DFT results

compound & symmetry & theory & result & experiment \\
\hline
ordered RuAs0.5P1.5 & Pm & DFT-HSE06 & theoretical VBM–CBM gap 0.85 eV & - \\
AlGaO3 & Pna21 & DFT-r2SCAN & elastic stiffness constant C44 95.4 GPa; elastic stiffness constant C55 78.9 GPa; elastic stiffness constant C66 118 GPa & - \\
La4AgTe2Se & P2/m & DFT-HSE06 & theoretical VBM–CBM gap 0.00 eV & - \\
GeNa2O6Rh2 & C2/m & DFT-r2SCAN & formation energy -1.50 eV per atom & - \\
F6MnSn2 & C2/c & r2SCAN+U+rVV10 & crystallographic density Dx 4.28 g/cc & - \\
S6Ti2V & P-1 & r2SCAN+rVV10 & elastic stiffness constant C24 11.5 GPa; elastic stiffness constant C25 5.9 GPa; elastic stiffness constant C26 -19.8 GPa; elastic stiffness constant C34 8.9 GPa; elastic stiffness constant C35 30.4 GPa; elastic stiffness constant C36 1.5 GPa & - \\
alpha-S3Sm2 & - & DFT-r2SCAN & modulus of rigidity (G) 40.4 GPa; elastic modulus (E) 104 GPa; Poisson's ratio σ 0.29; crystallographic density Dx 5.75 g/cc; bulk modulus (K) 82.7 GPa; elastic anisotropy (universal index) 0.20 & density = 5.87 g/cm³ (type A) \\
Ba3LaO9Ta2 & P-3m1 & DFT-r2SCAN & ε1 at 633 nm 2.2; dielectric loss factor ε″ at 633 nm wavelength 0.37 & - \\
AuBaMg4 & Pmma & DFT-r2SCAN & elastic stiffness constant C11 49.7 GPa; elastic stiffness constant C12 30.4 GPa; elastic stiffness constant C13 21.8 GPa; elastic stiffness constant C22 49.7 GPa; elastic stiffness constant C23 23.4 GPa; elastic stiffness constant C33 44.1 GPa & - \\
MgCoSn & Pnma & DFT-r2SCAN & modulus of rigidity (G) 44.4 GPa; elastic modulus (E) 110 GPa; Poisson's ratio σ 0.24; crystallographic density Dx 6.00 g/cc; bulk modulus (K) 69.5 GPa; elastic anisotropy (universal index) 0.26 & - \\
KV2SbO8 & Pnma & DFT-r2SCAN & mh* (∥ b) 2.2 m_0; hole effective mass along [100] 18 m_0; effective hole mass along the crystallographic c axis 45 m_0 & - \\
AlHfSc & P63/mmc & DFT-r2SCAN & wavelength at the reflectance minimum 430 nm; dip reflectance 42 % & - \\
MgN8Na4U3 & R-3m & r2SCAN shifted to the HSE06 gap with spin–orbit coupling & refractive index for 589 nm light polarised normal to the c axis 2.84; refractive index nc at 589 nm 2.25 & - \\
TiS & P-6m2 & DFT-r2SCAN & modulus of rigidity (G) 107 GPa; elastic modulus (E) 259 GPa; Poisson's ratio σ 0.21; crystallographic density Dx 4.47 g/cc; bulk modulus (K) 148 GPa; elastic anisotropy (universal index) 0.45 & TiS (P63/mmc): density = 4.57 g/cm³ (x-ray) \\
K2S3Ti & C2/c & r2SCAN+rVV10 & effective mass of electrons 1.20 m_0 & - \\
Al9Pt4Sc11 & Cmmm & DFT-r2SCAN & average Bader volume of Sc 11.8 Å³; average Bader volume of Pt 28.8 Å³; average Bader volume of Al 23.4 Å³ & - \\